{"compound": "cubic Be2CoMn", "space_group": "#225", "method": "DFT (r2SCAN)", "net magnetic moment [μB per atom]": 0.84}
{"compound": "cubic Mg3O12Sr3W2", "space_group": "#230", "method": "DFT (r2SCAN)", "net magnetic moment [μB per atom]": 0.00}
{"compound": "cubic Ba2HgO6W", "space_group": "#225", "method": "r²SCANh", "net magnetic moment [μB per atom]": 0.00}
{"compound": "SrRh2Sb2", "space_group": "P3221", "method": "DFT-PBEsol", "net magnetic moment [μB per atom]": 0.00}
{"compound": "rhombohedral Au3KNa2Te3", "space_group": "#167", "method": "r²SCAN+rVV10", "net magnetic moment [μB per atom]": 0.00}
{"compound": "tetragonal BaNH (barium imide)", "space_group": "#107", "method": "r²SCAN+rVV10", "net magnetic moment [μB per atom]": 0.00}
{"compound": "Ca3UO6", "space_group": "R3", "method": "DFT (r2SCAN)", "net magnetic moment [μB per atom]": 0.00}
{"compound": "monoclinic BC5Na", "space_group": "#6", "method": "DFT (r2SCAN)", "net magnetic moment [μB per atom]": 0.00}